Formula; System; Method; Remark; Maximum cross-section σ_max of the 1st of 2 O K-edge absorption peaks [Mb]; Absolute height of the 2nd of 2 peaks in the oxygen K-edge absorption spectrum [Mb]
a-InGaZnO₄ model prepared by cooling at 3 K/ps; O atom (neighbours Ga at 1.89 Å (which has 5 O), Zn at 2.05 Å (4 O), Zn at 2.10 Å (5 O), In at 2.19 Å (4 O)), pristine, quenched model 7, 1 eV broadening, energies calibrated against the measured ZnO peak; LAK with a full core hole on r²SCAN geometries; "not checked against measurements; a learned potential made the glass"; 1.16; 0.52